DFT results

NaKPdC2 (space group P3m1) | DFT-HSE06 | computed E_gap: 1.99 eV
BiBrMgS₂ (space group C2/m) | r²SCANh | computed E_gap: 3.15 eV
AuBr3 (space group P-1), at 4.5 GPa | HSE06+D3 | computed E_gap: 1.41 eV
Mg₂O₄Si (space group Fd3̄m) | DFT-HSE06 | computed E_gap: 6.98 eV [expt.: Mg2O4Si (forsterite, Pnma): band gap = 8.7 eV (300 K, normal-incidence specular reflectance)]